Computed values

Cu₂ZnSiSe₂Te₂ [#42], under uniaxial strain of -1% in the [001] direction
functional: PBEsol
ΔE vs. the undeformed cell: 0.339 meV per atom
axial stress under uniaxial loading (tensile positive): -0.460 GPa

6H-carborundum, +0.8% equibiaxial strain in (0001)
functional: GFN1-xTB (tight binding)
ΔE vs. the undeformed cell: 2.188 meV per atom
⟨σ_∥⟩ (tension positive): 3.833 GPa

ordered Ga₀.₅Al₀.₅P [#115], shear strain of +6.75% between the [100] and [001] directions
functional: PBEsol
ΔE vs. the undeformed cell: 18.09 meV per atom
shearing stress: 4.229 GPa

ordered GaSe₀.₅S₀.₅ [#160], under uniaxial strain of +0.5% in the [11̄00] direction
functional: LDA
ΔE vs. the undeformed cell: 0.167 meV per atom
axial stress under uniaxial loading (tensile positive): 0.527 GPa